Simulation summary

ordered Ge₀.₃₇₅Si₀.₆₂₅ (Cmm2, #35) (at 2 GPa) was studied in CHGNet 0.3.0 (machine-learned potential) (remark: without LO-TO splitting), where its highest Γ-point phonon frequency equals 417 cm^-1.